DFT results

We ran RPBE-D3//r²SCAN+rVV10 on adsorbed NF3 on alpha-quartz SiO2(0001), 9.7 geminal SiOH/nm² (coverage 0.70 per nm², intact) (remark: the same calculation in r2SCAN+rVV10 missed its lab check) and found that its adsorption energy, negative when adsorption is favourable is -0.10 eV.